Calculations on Ca4GeBr4 (P-43m) with PBE0 yield a calculated E_gap of 1.62 eV.
Calculations on rhombohedral lanthanum orthochromite (+1.5% strain applied along the [0001] axis) with MACE-MPA-0 (machine-learned potential) yield a strain energy E_s of 1.528 meV atom⁻¹ and a uniaxial stress σ (positive in tension) of 2.661 GPa.
With MACE-MPA-0+D3(BJ) (machine-learned potential), we obtain for epsilon-indium(II) selenide a bulk modulus of 27 GPa. In the lab, InSe (γ, R3m) shows a bulk modulus of 24 GPa (single crystal, single-crystal XRD).
With PET-OMAD-S (machine-learned potential), we obtain for ordered W0.5Mo0.5Ru3 (P-6m2) (-1.5% strain applied along the [1-100] axis) a strain energy E_s of 3.559 meV atom⁻¹ and a uniaxial stress σ (positive in tension) of -5.670 GPa.
Calculations on GeSSe (P3m1) (lattice parameters set to SnSSe values) with PBE+D3(BJ) yield a C11 of 1.90 GPa, a C12 of -39.23 GPa, a C13 of -19.40 GPa, a C33 of -13.01 GPa and a C44 of 2.15 GPa.
Calculations on ordered Zr0.5Ti0.5Si2 (F222) (+1.6% strain applied along the [010] axis) with PET-OMat-S (machine-learned potential) yield a volume per atom of 15.7 Å³ per atom.
With GW (G₀W₀@PBEsol), we obtain for rhombohedral perovskite cesium tribromogermanate (sheared by +2.25% between the [0001] and [11-20] axes) a calculated minimum direct energy gap of 1.085 eV.
With DFT-PBEsol, we obtain for ordered Zr0.25Ti0.75O2 (Pmmm) a hole effective mass m_h* harmonically averaged over directions of 2.333 m0.
Calculations on MnFe3 (Pm-3m) (+1.5% biaxial strain in the (001) plane, other dimensions held) with MACE-MPA-0 (machine-learned potential) yield a frequency of the lowest Γ-point optical mode (negative values denote imaginary frequencies) of 132.3 1/cm.
With DFT-r2SCAN, we obtain for ScIn2GaO6 (R3) a frequency of the lowest Γ-point optical mode (negative values denote imaginary frequencies) of 141.9 1/cm.
Calculations on Sc3GaN4 (R-3m) (+1.5% uniaxial strain along [11-20]) with DFT-PBEsol (remark: doubtful: the gap is so narrow that the bands may be inverted) yield an electron effective mass m* of 0.37 m0.
With PET-OMat-S (machine-learned potential), we obtain for Mg2NiCd2Zn (F222) (-1% strain applied along the [100] axis) a volume per atom of 18.3 Å³ per atom.
With MACE-MPA-0 (machine-learned potential), we obtain for LaCeCu2Sn2 (P-3m1) (+1.5% isotropic strain within the (11-20) plane) a volume per atom of 24.9 Å³ per atom.
Calculations on MgGeN2 (magnesium germanium nitride) (P3m1) with PET-MAD-S 1.6 (machine-learned potential) yield a C44 of 66.60 GPa.
With DFT-r2SCAN, we obtain for LaAlSc2O6 (P-3m1) a formation energy of -3.34 eV atom⁻¹.
With HSE06@PBE, we obtain for open-framework Si (Si24) (Cmcm) (at 4 GPa) a calculated E_gap of 0.97 eV. Experiment gives Si (open-framework Si24, Cmcm) at ambient pressure a band gap of 1.3 eV (quasidirect).